Simulation summary

formula & system & functional & remark & formation energy in charge state +2 [eV] & formation energy in charge state 0 [eV] \\
\hline
V_O filled by two H in amorphous In-Zn-O, In:Zn = 1:2 & mean over sites, Fermi level at the conduction band minimum, against ½O2 and ½H2 & r2SCAN meta-GGA & a learned potential made the glass; not checked against measurements & 1.74 & 3.58 \\